When an O atom (bonded to 2 Ga and 1 Zn at 1.87 to 1.99 Å) in a-InGaZnO₄ (low density, 5.53 g/cc) (defect-free, quenched sample 8) is calculated with HSE06 on r2SCAN geometries (remark: such values missed their lab check; a learned potential made the glass; the sign means little, as η is near 1), the ¹⁷O quadrupolar coupling constant C_Q is 4.54 MHz.
When an O atom (of a hydroxyl; neighbours In at 2.14 Å (which has 6 O), In at 2.18 Å (6 O), In at 2.22 Å (6 O); H at 1.020 Å; 1.02 Å from the defect) at interstitial H (charge -1; as a hydroxyl; nearest metals Zn at 2.4 Å, Zn at 2.6 Å, Ga at 2.7 Å, In at 2.8 Å and In at 2.8 Å) in a-InGaZnO (In:Ga:Zn = 4:2:3) is calculated with HSE06 on r2SCAN geometries (remark: such values missed their lab check; a learned potential made the glass; metals trap two of the electrons, and in HSE06 such forms are almost never as stable as charge +1), the ¹⁷O quadrupolar coupling constant C_Q is -3.57 MHz and the electric-field-gradient (EFG) asymmetry η is 0.37.
We ran DFT (r2SCAN) on an O atom (bonded to 3 In and 1 Zn; 3.31 Å from the defect) at interstitial H (charge -1; as a hydroxyl; nearest metals Zn at 2.2 Å, In at 2.6 Å, Zn at 2.9 Å, In at 3.1 Å and In at 3.1 Å) in amorphous In-Zn mixed oxide with a molar In-to-Zn ratio of 2:1 (remark: such values missed their lab check; a learned potential made the glass; the structure isn't a minimum in HSE06; it may ionize in a larger cell; metals trap two of the electrons, and in HSE06 such forms are almost never as stable as charge +1; includes a lasting rearrangement of the glass) and found that its ¹⁷O quadrupolar coupling constant C_Q is 3.14 MHz and its electric-field-gradient (EFG) asymmetry η is 0.23.
When an O atom (bonded to 3 Ga at 1.80 to 1.96 Å) in amorphous Ga2O3 (defect-free, quenched sample 2) is calculated with LAK on r2SCAN geometries (remark: such values missed their lab check; a learned potential made the glass), the ¹⁷O quadrupolar coupling constant C_Q is 4.58 MHz.
We ran DFT (r2SCAN) on an O atom (bonded to 3 Ga and 1 Zn; 2.89 Å from the defect) at an O vacancy holding two H (charge +2; as one H on metal and a hydroxyl; the missing O was bonded to 1 Ga and 3 Zn; nearest metals Ga at 1.7 Å, Zn at 2.1 Å, Zn at 2.2 Å, Zn at 2.7 Å and Ga at 3.0 Å) in a-InGaZnO (In:Ga:Zn = 1:3:2) (remark: such values missed their lab check; a learned potential made the glass; includes a lasting rearrangement of the glass; the sign means little, as η is near 1) and found that its ¹⁷O quadrupolar coupling constant C_Q is -2.82 MHz and its electric-field-gradient (EFG) asymmetry η is 0.95.
We ran LAK on r2SCAN geometries on an O atom (bonded to 3 Ga; 3.86 Å from the defect) at interstitial H (charge +1; as a hydroxyl; nearest metals Ga at 2.5 Å, Zn at 2.5 Å, In at 3.0 Å, Ga at 3.4 Å and In at 3.4 Å) in a-InGaZnO (In:Ga:Zn = 1:4:1) (remark: such values missed their lab check; a learned potential made the glass) and found that its ¹⁷O quadrupolar coupling constant C_Q is 4.63 MHz.
When an O atom (bonded to 1 In, 1 Ga and 1 Zn at 1.83 to 2.04 Å) in a-InGaZnO (In:Ga:Zn = 5:1:6) (defect-free, quenched sample 1) is calculated with HSE06 on r2SCAN geometries (remark: such values missed their lab check; a learned potential made the glass), the ¹⁷O quadrupolar coupling constant C_Q is 5.59 MHz.
We ran HSE06 on r2SCAN geometries on an O atom (bonded to 4 In at 2.11 to 2.35 Å) (the higher in coupling of 2 such) in a-InGaZnO (In:Ga:Zn = 10:1:1) (defect-free, quenched sample 4) (remark: such values missed their lab check; a learned potential made the glass) and found that its ¹⁷O quadrupolar coupling constant C_Q is 3.69 MHz.